Computed values

rutile germanium oxide [No. 136], vanadium-on-germanium substitution, charge -1, spin 1, about D2h symmetry, nucleus: Ge with 6 O at 1.84 to 1.92 Å, 3.44 Å from the atom with the most spin, mean of 4 alike; PBEsol on HSE06 geometries; e²qQ/h of ⁷³Ge: 22.1 MHz; Voronoi spin population of the atom: 0.005 electrons